DFT (PBEsol) run on fluorite-type PtGa2 (Fm-3m), -1% uniaxial strain along [001] finished: DOS within ~0.2 eV of E_F = 0.378 states/eV per atom, avg. Fermi velocity v_F = 10.58 10⁵ m/s, free-carrier plasma energy averaged over all directions = 8.277 eV, ab-plane unscreened plasma frequency = 8.348 eV, intraband plasma energy for polarisation parallel to the c axis = 8.134 eV, ⟨ρλ⟩ (orientational average) = 8.075 10⁻¹⁶ Ω m²
DFT (PBEsol) run on gamma′-TiCo3, -1.2% equibiaxial strain in (111) finished: DOS within ~0.2 eV of E_F = 1.318 states/eV per atom, avg. Fermi velocity v_F = 2.444 10⁵ m/s, spin polarization around the Fermi energy = -17.00 %, largest atomic spin magnetic moment = 0.167 μB
DFT (PBEsol) run on V2Al (I4/mmm) finished: DOS within ~0.2 eV of E_F = 0.895 states/eV per atom, avg. Fermi velocity v_F = 2.822 10⁵ m/s, polycrystalline shear modulus in the Voigt-Reuss-Hill approximation = 98.72 GPa, VRH Young's modulus = 245.5 GPa, elastic stiffness coefficient c11 = 256.4 GPa, elastic stiffness coefficient c12 = 135.9 GPa
r2SCAN meta-GGA run on FeCu2Sn4 (I4/mmm) finished: DOS within ~0.2 eV of E_F = 0.394 states/eV per atom
r²SCAN+rVV10 run on CaPd3B (P4mm) finished: DOS within ~0.2 eV of E_F = 0.342 states/eV per atom
vdW-DF-cx run on PtAgCuAl3 (Pmm2) finished: DOS within ~0.2 eV of E_F = 0.387 states/eV per atom
vdW-DF-C09 run on Pd7In (I4/mmm), +2% uniaxial strain along [100] finished: DOS within ~0.2 eV of E_F = 1.273 states/eV per atom
DFT (PBEsol) run on ordered InP0.25Sb0.75 (Amm2), lattice fixed to that of Ga4PSb3 (remark: doubtful: the cells may differ in a second way, such as a distortion that only some of them made, so their differences needn't come from the stated change) finished: DOS within ~0.2 eV of E_F = 0.032 states/eV per atom
DFT (PBEsol) run on AuRh3 (P-6m2) finished: DOS within ~0.2 eV of E_F = 1.647 states/eV per atom, avg. Fermi velocity v_F = 2.932 10⁵ m/s, polycrystalline shear modulus in the Voigt-Reuss-Hill approximation = 74.52 GPa, VRH Young's modulus = 203.2 GPa, elastic stiffness coefficient c11 = 385.5 GPa, elastic stiffness coefficient c12 = 186.7 GPa
PBEsol+SOC run on Zr2MoCu (Fm-3m) finished: DOS within ~0.2 eV of E_F = 0.744 states/eV per atom, avg. Fermi velocity v_F = 4.044 10⁵ m/s
DFT (PBEsol) run on Mo4Cu3Pt (Cmm2) finished: DOS within ~0.2 eV of E_F = 0.671 states/eV per atom
DFT-LDA run on TiCrNiAl (F-43m), uniaxial strain ε = +1.2% along [001] finished: DOS within ~0.2 eV of E_F = 1.750 states/eV per atom, avg. Fermi velocity v_F = 1.592 10⁵ m/s, spin polarization around the Fermi energy = -52.59 %, largest atomic spin magnetic moment = 2.527 μB
HSE06 hybrid DFT run on Ti3Si (Cmcm) finished: DOS within ~0.2 eV of E_F = 0.606 states/eV per atom
vdW-DF-C09 run on CaAg4P2 (Cmmm), -1.6% equibiaxial strain in (001) finished: DOS within ~0.2 eV of E_F = 0.243 states/eV per atom, elastic strain energy = 3.869 meV/atom, average in-plane stress (tensile positive) = -2.299 GPa
r2SCAN meta-GGA run on Al4NP2Bi (Pmm2), lattice fixed to that of Ga4NP2Bi finished: DOS within ~0.2 eV of E_F = 0.261 states/eV per atom
r²SCAN+D3(BJ) run on LaBr2 (R3m), -1.2% biaxial strain in the (0001) plane (remark: doubtful: the average over energy may be far from the value at the Fermi level itself, and can even change the other way) finished: DOS within ~0.2 eV of E_F = 1.466 states/eV per atom